Relaxed structures from a DFT study of these cases:
- an O vacancy with added F near the interface of Al2O3 on GaN(0001)
- an O vacancy near the interface of Al2O3 on GaN(0001)

They can include metastable forms and reference structures, such as a clean host or a free molecule. Learned potentials proposed many of the starting structures, and made any amorphous part.

A periodic cell (Al52FGa75H4N75O78, charge -1), relaxed in r2SCAN:
285
Lattice="11.4785 0 0 -0.4415 11.47 0 -0.3313 -0.3754 23.6772" pbc="T T T"
N 7.865 5.506 0.018
N 0.799 10.101 0.021
N 8.742 2.466 0.092
N 2.525 4.014 0.088
N 10.96 4.797 0.115
N 6.968 8.561 0.135
N 6.545 0.18 0.22
N 0.342 1.697 0.18
N 4.755 6.275 0.155
N 1.691 7.07 0.237
N 3.912 9.377 0.181
N 10.055 7.843 0.262
N 9.164 10.896 0.27
Ga 5.168 1.494 0.677
Ga 2.162 2.199 0.712
Ga 7.359 3.746 0.674
Ga 2.55 10.636 0.749
Ga 8.306 0.739 0.845
Ga 10.478 3.015 0.763
Ga 4.321 4.475 0.751
Ga 1.228 5.254 0.809
Ga 9.579 6.015 0.795
Ga 6.562 6.758 0.77
Ga 3.487 7.581 0.816
Ga 0.349 8.366 0.824
Ga 5.678 9.836 0.827
Ga 10.973 11.347 0.798
Ga 8.692 9.088 0.876
N 5.192 1.442 2.66
N 2.118 2.2 2.673
N 10.506 2.972 2.71
N 7.4 3.73 2.667
N 4.314 4.49 2.707
N 1.232 5.265 2.741
N 9.615 6.018 2.74
N 6.536 6.787 2.724
N 3.443 7.563 2.748
N 2.546 10.621 2.705
N 10.959 11.374 2.735
N 8.292 0.691 2.768
N 0.358 8.332 2.756
N 8.727 9.089 2.796
N 5.655 9.854 2.757
Ga 3.439 0.934 3.348
Ga 5.646 3.213 3.337
Ga 6.513 0.182 3.371
Ga 0.358 1.698 3.36
Ga 8.731 2.483 3.371
Ga 2.555 3.976 3.363
Ga 10.944 4.749 3.384
Ga 7.846 5.497 3.362
Ga 4.768 6.271 3.361
Ga 1.678 7.046 3.394
Ga 10.064 7.802 3.39
Ga 6.961 8.567 3.408
Ga 3.876 9.355 3.377
Ga 0.801 10.11 3.403
Ga 9.183 10.882 3.397
N 6.522 0.163 5.32
N 3.432 0.92 5.308
N 0.354 1.682 5.316
N 8.745 2.455 5.327
N 5.65 3.208 5.299
N 2.549 3.972 5.32
N 10.948 4.739 5.336
N 7.855 5.503 5.314
N 4.764 6.275 5.314
N 1.669 7.032 5.339
N 10.066 7.795 5.34
N 3.874 9.342 5.327
N 0.791 10.093 5.347
N 9.186 10.867 5.343
N 6.968 8.575 5.35
Ga 4.322 4.484 5.934
Ga 8.289 0.665 5.967
Ga 5.194 1.428 5.955
Ga 2.113 2.188 5.975
Ga 10.514 2.953 5.976
Ga 7.413 3.723 5.956
Ga 1.231 5.248 5.987
Ga 9.618 6.009 5.971
Ga 6.535 6.781 5.954
Ga 3.435 7.553 5.955
Ga 0.349 8.307 5.991
Ga 8.747 9.077 5.976
Ga 5.636 9.855 5.978
Ga 2.552 10.612 5.983
Ga 10.952 11.373 5.986
N -0.077 -0.116 7.943
N 8.284 0.642 7.926
N 5.183 1.417 7.909
N 2.108 2.179 7.944
N 10.525 2.939 7.941
N 7.421 3.715 7.914
N 4.326 4.484 7.888
N 9.615 5.997 7.928
N 6.544 6.792 7.903
N 3.425 7.549 7.907
N 0.348 8.292 7.95
N 8.761 9.068 7.929
N 5.627 9.857 7.937
N 2.542 10.6 7.94
N 1.224 5.242 7.963
Ga 8.751 2.421 8.531
Ga 5.645 3.194 8.504
Ga 2.575 3.964 8.545
Ga 4.769 6.284 8.489
Ga 6.978 8.59 8.529
Ga 6.511 0.174 8.593
Ga 3.431 0.904 8.584
Ga 0.352 1.649 8.61
Ga 10.922 4.731 8.593
Ga 7.848 5.507 8.558
Ga 1.679 7.033 8.586
Ga 10.065 7.768 8.584
Ga 3.86 9.322 8.571
Ga 0.79 10.067 8.606
Ga 9.193 10.856 8.571
N 4.779 6.298 10.416
N 8.768 2.404 10.475
N 5.657 3.184 10.451
N 2.622 3.96 10.527
N 7.819 5.497 10.536
N 10.061 7.732 10.548
N 6.985 8.624 10.471
N 3.84 9.304 10.532
N 9.214 10.854 10.518
N 6.473 0.212 10.58
N 3.404 0.89 10.563
N 0.346 1.606 10.61
N 10.9 4.726 10.597
N 1.689 7.004 10.586
N 0.798 10.005 10.578
Ga 7.432 3.672 11.012
Ga 4.421 4.524 11.027
Ga 1.247 5.198 11.048
Ga 10.498 2.904 11.126
Ga 6.505 6.826 11.081
Ga 8.767 9.086 11.084
Ga 5.621 9.865 11.091
Ga 8.295 0.631 11.191
Ga 5.111 1.492 11.212
Ga 2.111 2.188 11.152
Ga 3.473 7.508 11.163
Ga 0.33 8.23 11.226
Ga 2.533 10.57 11.212
Ga 9.535 6.001 11.282
Ga -0.519 11.255 11.277
H 8.387 0.562 12.727
O 7.435 3.218 12.847
O 5.148 4.772 12.797
O 1.199 5.06 12.935
O 6.516 7.338 12.861
O 9.017 8.968 12.934
O 5.259 9.857 12.907
O 1.849 2.435 12.995
O 3.799 7.231 13.002
O 4.612 2.126 13.075
O 10.473 2.993 13.099
O -0.277 10.716 13.09
O 2.55 10.829 13.11
O 9 6.146 13.16
O 0.173 7.905 13.172
Al 5.807 3.32 13.63
Al 8.076 7.675 13.656
Al 0.6 3.535 13.779
Al 5.2 8.258 13.849
Al 8.849 2.876 13.874
Al 0.656 6.408 13.913
Al 4.274 5.763 13.959
Al 10.518 9.23 14.049
Al 4.141 10.78 13.97
Al 3.046 2.455 14.326
Al 1.113 11.194 14.263
O 8.654 1.355 14.791
O 5.548 0.422 14.95
O 3.979 4.109 14.898
O -0.348 5.284 14.873
Al 9.274 5.757 14.936
O 6.92 8.594 14.876
F 2.163 6.42 14.955
O 4.175 9.334 15.014
O 0.404 0.847 15.109
O 5.048 6.791 15.134
O 9.642 7.648 15.131
O 3.079 0.838 15.188
O 6.523 3.001 15.241
O 8.927 4.014 15.171
O 9.42 10.254 15.213
O 1.45 3.173 15.324
O 0.72 9.722 15.25
Al 10.151 0.501 15.377
Al 7.01 1.156 15.57
O 7.488 5.937 15.63
Al 7.941 9.624 15.936
Al 6.487 7.312 16.168
Al 7.427 4.22 16.293
Al 4.492 0.874 16.446
O 7.241 11.085 16.545
Al 0.679 2.002 16.566
Al 4.327 4.122 16.672
Al -0.265 5.056 16.659
Al 4.025 9.162 16.719
Al 2.264 6.564 16.753
O 10.375 1.394 16.859
O 2.489 8.273 16.914
Al 0.941 9.281 16.918
O 9.632 5.834 16.959
Al 9.624 7.634 17.048
O 3.849 2.485 17.149
O 0.61 6.456 17.095
O 7.952 8.268 17.095
O 6.137 1.431 17.174
O 5.91 4.595 17.371
O 3.209 5.297 17.448
O 5.294 8.06 17.367
O 10.752 8.967 17.441
O 3.957 10.794 17.433
O -0.056 3.526 17.464
O 8.488 3.802 17.76
Al 9.597 2.467 17.991
Al 7.153 0.382 18.061
O 1.567 1.43 18.063
O 1.562 9.949 18.497
O 8.5 1.212 18.727
Al 9.032 5.364 18.692
Al 3.282 2.362 18.848
O 9.699 7.253 18.985
Al 5.066 7.705 19.094
Al 10.267 9.342 19.139
Al 1.536 0.055 19.227
Al 5.878 4.66 19.212
O 5.902 10.823 19.237
O 2.119 3.706 19.292
O 8.674 10.157 19.334
O -0.625 11.063 19.319
Al 0.305 3.497 19.377
O 10.711 4.982 19.381
Al 2.943 5.326 19.424
O 4.648 6.039 19.443
O 3.745 8.863 19.388
Al 4.083 10.711 19.351
O 10.575 2.215 19.493
O 1.724 6.68 19.462
O 3.409 0.676 19.567
O 4.767 3.304 19.63
Al 1.949 8.496 19.644
Al 9.854 0.53 19.669
O 7.528 5.223 19.696
Al -0.18 6.685 19.761
O 6.509 8.122 19.928
Al 7.11 9.719 19.862
O 0.132 8.519 20.041
O 1.591 -0.228 21.134
O 6.731 2.123 21.302
O 0.545 3.66 21.287
O 3.045 5.136 21.308
O 3.972 10.658 21.302
O 9.31 0.648 21.395
O 5.801 4.784 21.502
O 10.789 6.327 21.509
O 2.047 8.701 21.455
O 3.41 2.313 21.57
Al 5.229 2.952 21.553
O 8.972 3.876 21.559
O 7.245 9.78 21.627
Al 3.173 0.497 21.696
Al 7.604 5.144 21.655
O 8.027 6.936 21.704
O 4.825 7.668 21.714
O 10.033 9.284 21.692
Al 0.486 9.632 21.767
Al 8.341 2.154 21.888
Al 2.232 3.65 21.894
Al 10.614 4.538 21.924
Al 6.639 8.087 21.886
Al 4.481 5.915 21.979
Al 3.67 9.039 22.014
Al 9.642 7.537 22.115
Al 8.771 10.498 22.135
H -0.005 1.297 22.835
H 6.249 -0.224 22.876
H 1.355 6.715 22.894
N 5.268 2.875 23.633
N 3.1 0.52 23.65

A periodic cell (Al52FGa75H4N75O78, charge +1), relaxed in r2SCAN:
285
Lattice="11.4785 0 0 -0.4415 11.47 0 -0.3313 -0.3754 23.6772" pbc="T T T"
N 7.855 5.498 0.04
N 0.793 10.09 0.036
N 8.739 2.456 0.113
N 2.525 4.007 0.104
N 10.951 4.79 0.118
N 6.537 0.176 0.23
N 0.337 1.689 0.189
N 4.747 6.266 0.156
N 6.96 8.555 0.152
N 3.903 9.368 0.191
N 1.684 7.066 0.253
N 10.042 7.834 0.307
N 9.15 10.884 0.301
Ga 5.158 1.483 0.681
Ga 2.158 2.192 0.712
Ga 7.355 3.736 0.676
Ga 10.477 3.013 0.763
Ga 4.313 4.475 0.758
Ga 1.219 5.25 0.804
Ga 9.576 6.003 0.805
Ga 6.55 6.753 0.772
Ga 3.483 7.574 0.817
Ga 0.343 8.361 0.837
Ga 5.668 9.833 0.826
Ga 2.542 10.627 0.752
Ga 10.966 11.34 0.798
Ga 8.298 0.734 0.856
Ga 8.68 9.081 0.898
N 5.19 1.451 2.667
N 2.121 2.21 2.677
N 10.511 2.981 2.716
N 7.399 3.737 2.672
N 4.315 4.501 2.715
N 1.234 5.275 2.744
N 6.532 6.797 2.729
N 2.547 10.632 2.713
N 10.962 11.384 2.739
N 8.29 0.7 2.779
N 9.618 6.023 2.752
N 3.445 7.573 2.753
N 0.362 8.343 2.77
N 8.726 9.099 2.815
N 5.652 9.865 2.761
Ga 3.438 0.945 3.348
Ga 5.644 3.224 3.333
Ga 6.512 0.193 3.369
Ga 0.363 1.707 3.355
Ga 8.735 2.494 3.358
Ga 2.556 3.987 3.357
Ga 10.95 4.759 3.38
Ga 7.845 5.509 3.352
Ga 4.767 6.283 3.359
Ga 1.682 7.056 3.39
Ga 10.067 7.812 3.385
Ga 6.957 8.579 3.402
Ga 3.875 9.367 3.373
Ga 0.804 10.125 3.404
Ga 9.188 10.896 3.392
N 6.526 0.191 5.319
N 3.435 0.951 5.309
N 0.368 1.709 5.313
N 8.754 2.482 5.312
N 5.649 3.236 5.295
N 2.555 3.999 5.315
N 10.961 4.764 5.334
N 7.859 5.531 5.303
N 4.767 6.303 5.313
N 1.681 7.06 5.337
N 10.079 7.825 5.336
N 6.973 8.603 5.343
N 3.877 9.371 5.326
N 0.802 10.126 5.349
N 9.202 10.899 5.339
Ga 8.3 0.694 5.944
Ga 5.196 1.458 5.948
Ga 7.418 3.748 5.925
Ga 4.324 4.515 5.929
Ga 9.626 6.039 5.943
Ga 6.539 6.81 5.935
Ga -0.071 -0.064 5.984
Ga 2.121 2.224 5.974
Ga 10.524 2.975 5.954
Ga 1.246 5.28 5.975
Ga 3.445 7.584 5.955
Ga 0.366 8.34 5.975
Ga 8.755 9.11 5.951
Ga 5.642 9.879 5.963
Ga 2.563 10.646 5.981
N -0.051 -0.062 7.947
N 8.306 0.684 7.898
N 5.189 1.459 7.9
N 2.123 2.241 7.945
N 10.54 2.968 7.912
N 7.432 3.749 7.871
N 4.326 4.532 7.882
N 1.249 5.294 7.946
N 9.631 6.044 7.896
N 6.556 6.831 7.879
N 3.445 7.596 7.909
N 0.38 8.345 7.93
N 8.776 9.12 7.9
N 5.643 9.885 7.917
N 2.562 10.655 7.939
Ga 6.531 0.207 8.54
Ga 8.759 2.468 8.498
Ga 5.656 3.247 8.476
Ga 10.945 4.763 8.523
Ga 7.856 5.537 8.496
Ga 4.788 6.325 8.488
Ga 10.089 7.83 8.524
Ga 7.001 8.625 8.502
Ga 9.212 10.905 8.55
Ga 3.433 0.963 8.595
Ga 0.378 1.71 8.611
Ga 2.582 4.021 8.568
Ga 1.7 7.084 8.581
Ga 3.875 9.374 8.569
Ga 0.816 10.118 8.599
N 8.769 2.465 10.435
N 5.667 3.26 10.4
N 4.817 6.345 10.414
N 7.028 8.66 10.445
N 6.517 0.234 10.494
N 10.924 4.757 10.481
N 7.835 5.53 10.458
N 10.1 7.812 10.47
N 3.863 9.379 10.531
N 9.247 10.919 10.503
N 3.399 0.981 10.569
N 0.388 1.712 10.621
N 2.606 4.057 10.564
N 1.718 7.087 10.575
N 0.83 10.09 10.573
Ga 7.431 3.724 10.994
Ga 4.426 4.575 11.036
Ga 9.577 6.039 11.043
Ga 5.669 9.904 11.044
Ga 8.307 0.691 11.14
Ga 5.186 1.519 11.126
Ga 10.487 2.971 11.101
Ga 1.22 5.303 11.078
Ga 6.56 6.863 11.053
Ga 8.804 9.142 11.068
Ga -0.039 -0.102 11.224
Ga 3.516 7.573 11.164
Ga 0.359 8.317 11.198
Ga 2.565 10.66 11.232
Ga 2.142 2.3 11.258
H 8.372 0.69 12.675
O 7.414 3.388 12.844
O 4.951 1.874 12.903
O 4.909 4.684 12.867
O 0.761 5.326 12.889
O 9.384 6.236 12.938
O 6.75 7.246 12.85
O 3.974 7.298 12.947
O 9.101 9.069 12.928
O 5.433 9.835 12.873
O 10.375 3.021 13.049
O 1.817 2.744 13.122
O 0.101 8.108 13.128
O 2.63 10.888 13.148
O -0.188 10.976 13.056
Al 5.748 3.249 13.599
Al 8.3 7.664 13.635
Al -0.43 6.5 13.657
Al 8.764 2.829 13.846
Al 0.383 3.783 13.792
Al 5.385 8.202 13.815
Al 10.659 9.524 13.921
Al 4.265 10.712 13.894
Al 4.161 5.823 14.013
Al 1.637 -0.087 14.322
O 8.583 1.277 14.742
Al 2.688 2.701 14.688
O 10.911 5.097 14.835
F 2.583 6.153 14.867
O 7.059 8.521 14.857
O 5.428 0.375 15.011
O 3.926 3.974 15.024
O 4.323 9.28 14.96
O 0.338 0.963 15.139
O 5.188 6.746 15.083
O 9.654 7.336 15.061
O 6.436 2.914 15.225
O 0.749 9.877 15.231
O 9.489 10.233 15.206
O 2.909 1.027 15.265
O 8.795 3.835 15.257
Al 9.168 5.537 15.32
Al 10.094 0.514 15.385
O 1.167 3.405 15.49
Al 6.937 1.091 15.55
O 7.473 5.792 15.868
Al 8.01 9.587 15.945
Al 6.547 7.275 16.178
Al 7.298 4.035 16.406
Al 4.423 0.874 16.472
Al -0.035 4.842 16.538
O 7.229 11.023 16.525
Al 2.363 6.521 16.572
Al 0.529 1.942 16.701
Al 4.074 9.137 16.657
Al 4.295 4.057 16.774
O 0.707 6.35 16.827
O 2.525 8.248 16.786
O 10.261 1.33 16.914
Al 0.996 9.265 16.858
O 9.776 5.686 17.045
Al 9.728 7.501 17.09
O 8.075 8.2 17.056
O 6.122 1.392 17.177
O 3.796 2.435 17.263
O 5.336 8.033 17.355
O 10.822 8.865 17.395
O 3.911 10.756 17.406
O 5.861 4.467 17.474
O 3.203 5.287 17.483
O -0.153 3.452 17.605
O 8.432 3.73 17.84
Al 7.128 0.32 18.052
O 1.481 1.369 18.106
Al 9.537 2.407 18.086
O 1.555 9.888 18.484
Al 9.048 5.265 18.735
O 8.45 1.13 18.787
Al 3.303 2.34 18.98
O 9.738 7.203 18.983
Al 5.058 7.667 19.082
Al 10.271 9.283 19.092
Al 1.509 -0.009 19.234
O 5.869 10.749 19.211
O 2.094 3.672 19.331
Al 5.864 4.63 19.308
O 8.665 10.075 19.33
Al 4.049 10.649 19.334
O -0.65 10.997 19.299
Al 2.889 5.322 19.411
O 1.641 6.647 19.443
O 3.718 8.802 19.373
Al 0.27 3.422 19.461
O 4.62 6.011 19.477
O 3.381 0.619 19.58
O 10.526 2.139 19.576
O 10.67 4.915 19.556
Al 1.917 8.454 19.649
Al 9.826 0.444 19.701
O 4.775 3.251 19.71
O 7.529 5.205 19.733
Al -0.203 6.65 19.846
O 6.494 8.078 19.937
Al 7.092 9.677 19.87
O 0.102 8.507 20.08
O 1.564 -0.273 21.139
O 0.532 3.589 21.346
O 3.01 5.129 21.315
O 3.95 10.615 21.301
O 9.291 0.596 21.427
O 6.719 2.074 21.352
O 5.793 4.763 21.51
O 2.031 8.652 21.465
O 3.38 2.275 21.571
Al 5.224 2.914 21.59
O 8.948 3.847 21.594
O 10.791 6.334 21.584
O 7.222 9.755 21.635
Al 3.151 0.453 21.693
Al 7.6 5.128 21.678
O 8.021 6.921 21.733
O 4.815 7.65 21.736
O 10.013 9.26 21.75
Al 0.46 9.591 21.77
Al 8.338 2.119 21.903
Al 2.224 3.63 21.908
Al 10.596 4.52 21.906
Al 6.623 8.064 21.896
Al 4.461 5.898 21.969
Al 3.651 9.007 22.021
Al 9.624 7.529 22.164
Al 8.744 10.46 22.168
H -0.009 1.294 22.845
H 6.245 -0.223 22.886
H 1.345 6.718 22.91
N 3.091 0.507 23.658
N 5.255 2.866 23.652

A periodic cell (Al52FGa75H4N75O78, charge +1), relaxed in r2SCAN:
285
Lattice="11.4785 0 0 -0.4415 11.47 0 -0.3313 -0.3754 23.6772" pbc="T T T"
N 7.846 5.498 0.035
N 0.79 10.083 0.03
N 8.733 2.453 0.106
N 2.525 4.011 0.089
N 10.941 4.792 0.1
N 6.95 8.552 0.149
N 6.532 0.171 0.231
N 0.332 1.689 0.189
N 4.737 6.264 0.17
N 3.892 9.358 0.186
N 1.674 7.063 0.26
N 10.029 7.836 0.313
N 9.147 10.886 0.296
Ga 5.152 1.484 0.67
Ga 2.153 2.196 0.701
Ga 7.35 3.737 0.671
Ga 2.537 10.627 0.744
Ga 10.469 3.017 0.756
Ga 4.309 4.468 0.761
Ga 1.207 5.243 0.796
Ga 9.566 5.999 0.8
Ga 6.547 6.748 0.775
Ga 3.469 7.569 0.827
Ga 0.333 8.357 0.84
Ga 5.658 9.828 0.824
Ga 10.963 11.338 0.796
Ga 8.293 0.734 0.853
Ga 8.669 9.084 0.898
N 5.179 1.448 2.663
N 2.109 2.209 2.674
N 10.499 2.98 2.715
N 7.391 3.734 2.676
N 4.304 4.497 2.721
N 1.221 5.269 2.743
N 6.524 6.792 2.736
N 2.536 10.628 2.71
N 10.952 11.381 2.74
N 8.283 0.699 2.78
N 9.607 6.018 2.754
N 3.432 7.567 2.763
N 0.349 8.337 2.775
N 8.715 9.096 2.819
N 5.642 9.86 2.762
Ga 3.427 0.943 3.342
Ga 5.636 3.221 3.334
Ga 6.502 0.191 3.363
Ga 0.349 1.707 3.355
Ga 8.726 2.493 3.365
Ga 2.543 3.985 3.36
Ga 10.938 4.755 3.386
Ga 7.837 5.505 3.361
Ga 4.758 6.279 3.365
Ga 1.667 7.048 3.397
Ga 10.053 7.806 3.392
Ga 6.948 8.574 3.408
Ga 3.863 9.363 3.373
Ga 0.792 10.118 3.403
Ga 9.176 10.891 3.396
N 6.515 0.19 5.317
N 3.42 0.946 5.307
N 0.347 1.707 5.32
N 8.742 2.481 5.327
N 5.639 3.234 5.3
N 2.538 3.997 5.325
N 10.944 4.76 5.345
N 7.849 5.527 5.319
N 4.757 6.299 5.322
N 1.662 7.051 5.349
N 10.061 7.813 5.347
N 3.864 9.365 5.329
N 9.184 10.89 5.346
N 6.963 8.596 5.353
N 0.783 10.114 5.35
Ga 5.184 1.455 5.943
Ga 7.406 3.746 5.944
Ga 4.311 4.51 5.933
Ga 11.391 -0.072 5.983
Ga 8.287 0.691 5.952
Ga 2.103 2.217 5.972
Ga 10.51 2.979 5.979
Ga 1.223 5.272 5.994
Ga 9.613 6.03 5.972
Ga 6.529 6.804 5.952
Ga 3.429 7.576 5.956
Ga 0.343 8.329 5.989
Ga 8.745 9.1 5.969
Ga 5.632 9.879 5.957
Ga 2.543 10.638 5.974
N -0.071 -0.077 7.943
N 8.292 0.682 7.909
N 5.174 1.458 7.898
N 2.1 2.228 7.944
N 7.415 3.75 7.898
N 4.313 4.526 7.891
N 9.615 6.027 7.933
N 6.543 6.827 7.902
N 3.426 7.588 7.913
N 8.768 9.104 7.925
N 5.632 9.893 7.91
N 2.534 10.642 7.931
N 10.525 2.978 7.95
N 1.221 5.28 7.975
N 0.349 8.324 7.95
Ga 6.515 0.211 8.545
Ga 8.741 2.465 8.524
Ga 5.641 3.241 8.487
Ga 7.843 5.537 8.547
Ga 4.771 6.321 8.493
Ga 6.982 8.632 8.51
Ga 3.866 9.376 8.541
Ga 3.418 0.949 8.568
Ga 0.351 1.688 8.61
Ga 2.566 4.008 8.561
Ga 10.923 4.77 8.61
Ga 1.679 7.072 8.591
Ga 10.066 7.801 8.582
Ga 0.786 10.098 8.604
Ga 9.197 10.897 8.561
N 5.645 3.249 10.427
N 4.789 6.345 10.429
N 6.998 8.691 10.449
N 6.489 0.262 10.507
N 3.387 0.956 10.54
N 8.749 2.465 10.461
N 7.807 5.537 10.512
N 10.067 7.769 10.545
N 3.862 9.394 10.491
N 9.226 10.915 10.51
N 0.352 1.663 10.611
N 2.603 4.021 10.551
N 10.911 4.775 10.616
N 1.707 7.067 10.586
N 0.796 10.045 10.578
Ga 7.409 3.722 11.038
Ga 4.41 4.568 11.033
Ga 5.141 1.521 11.108
Ga 10.476 2.943 11.125
Ga 1.252 5.281 11.123
Ga 6.531 6.896 11.065
Ga 3.496 7.613 11.113
Ga 8.785 9.143 11.072
Ga 5.638 9.937 11.07
Ga 8.29 0.688 11.168
Ga 2.101 2.252 11.179
Ga 0.335 8.265 11.244
Ga 2.538 10.628 11.184
Ga -0.067 -0.158 11.276
Ga 9.519 6.036 11.268
H 8.321 0.614 12.699
O 6.592 7.442 12.837
O 4.737 2.005 12.94
O 7.372 3.286 12.861
O 5.005 4.756 12.866
O 3.932 7.523 12.92
O 9.099 9.047 12.914
O 5.346 10.029 12.895
O 10.431 2.937 13.046
O 1.222 5.193 12.993
O 1.88 2.51 13.084
O 8.914 6.158 13.096
O -0.235 10.822 13.095
O 2.578 10.877 13.062
O 0.182 7.944 13.18
Al 8.182 7.745 13.644
Al 5.743 3.308 13.746
Al 0.511 3.641 13.768
Al 4.409 6.091 13.799
Al 5.371 8.457 13.842
Al 8.793 2.841 13.875
Al 10.606 9.32 14.016
Al 4.154 10.857 13.977
Al 3.318 2.209 14.085
Al 0.485 6.449 14.076
Al 1.164 11.238 14.297
O 10.878 5.127 14.538
O 8.695 1.283 14.745
F 2.973 5.873 14.784
O 4.182 3.517 14.948
Al 9.203 5.679 14.875
O 7.038 8.672 14.866
O 5.567 0.466 14.984
O 4.262 9.404 15.007
O 3.128 0.743 15.119
O 5.236 6.916 15.06
O 9.619 7.565 15.068
O 0.483 0.878 15.191
O 6.658 2.921 15.246
O 8.892 3.955 15.197
O 0.772 9.722 15.207
O 9.533 10.259 15.253
Al 10.212 0.531 15.376
O 0.95 3.437 15.488
Al 7.067 1.13 15.6
O 7.563 5.91 15.804
O 0.874 6.374 15.916
Al 8.044 9.658 15.969
Al 6.594 7.362 16.176
Al -0.082 4.789 16.3
Al 7.438 4.154 16.351
Al 2.529 6.449 16.404
Al 4.531 0.839 16.503
O 7.291 11.085 16.578
Al 0.61 2.03 16.673
Al 4.317 3.898 16.686
Al 4.083 9.139 16.702
O 2.576 8.156 16.8
Al 1.026 9.181 16.843
O 10.338 1.445 16.859
O 9.968 5.761 16.958
Al 9.672 7.517 16.964
O 8.047 8.27 17.084
O 6.164 1.41 17.208
O 3.805 2.328 17.279
O 5.88 4.459 17.363
O 3.174 5.161 17.371
O 5.358 8.051 17.363
O 10.872 8.762 17.395
O 3.968 10.748 17.449
O -0.09 3.569 17.643
O 8.518 3.812 17.795
Al 7.173 0.365 18.103
O 1.521 1.394 18.111
Al 9.62 2.478 18.07
O 1.573 9.862 18.438
Al 9.095 5.333 18.69
O 8.517 1.194 18.77
Al 3.286 2.308 18.973
O 9.693 7.188 18.974
Al 5.068 7.66 19.079
Al 10.269 9.266 19.052
Al 1.524 -0.023 19.195
Al 5.873 4.618 19.194
O 5.908 10.778 19.248
O -0.635 10.986 19.23
O 2.121 3.67 19.35
O 1.597 6.627 19.288
O 8.681 10.088 19.316
Al 2.896 5.308 19.358
O 4.611 5.993 19.369
O 3.726 8.795 19.369
Al 4.089 10.646 19.368
Al 0.294 3.466 19.456
O 3.389 0.592 19.603
O 10.592 2.15 19.564
O 10.644 4.928 19.622
Al 1.917 8.437 19.613
Al 9.871 0.471 19.682
O 4.792 3.253 19.671
O 7.519 5.205 19.683
Al -0.24 6.664 19.851
O 6.495 8.078 19.939
Al 7.118 9.668 19.865
O 0.099 8.5 20.056
O 1.562 -0.301 21.115
O 6.717 2.066 21.339
O 0.542 3.616 21.344
O 3.006 5.166 21.284
O 3.955 10.594 21.312
O 9.31 0.603 21.409
O 2.027 8.611 21.436
O 5.781 4.771 21.513
O 3.389 2.283 21.551
Al 5.23 2.926 21.555
O 8.934 3.849 21.584
Al 7.586 5.125 21.637
O 10.806 6.366 21.601
O 7.244 9.743 21.631
Al 3.148 0.449 21.671
O 8.02 6.913 21.724
O 4.813 7.632 21.721
O 10.022 9.26 21.747
Al 0.461 9.574 21.759
Al 8.336 2.12 21.893
Al 2.234 3.649 21.884
Al 10.587 4.536 21.87
Al 6.624 8.058 21.893
Al 4.455 5.89 21.991
Al 3.641 8.983 22.015
Al 9.614 7.535 22.172
Al 8.757 10.467 22.159
H -0.019 1.295 22.844
H 6.24 -0.23 22.887
H 1.334 6.718 22.917
N 3.084 0.507 23.644
N 5.252 2.865 23.647
